DFT results

Q: What does r²SCAN+rVV10 give for Ta2Pb15S3 [P-6m2]?
A: The atomic volume is 27 A^3/atom.

Q: What does r²SCAN+rVV10 give for Rb2Te5 [No. 12]?
A: The atomic volume is 39 A^3/atom.

Q: What does vdW-DF3-opt2 give for GeSiTe3 [No. 12]?
A: The atomic volume is 36 A^3/atom.

Task: estimate the DFT-r2SCAN result for cubic molybdenum monocarbide [No. 225].
Answer: atomic volume 10 A^3/atom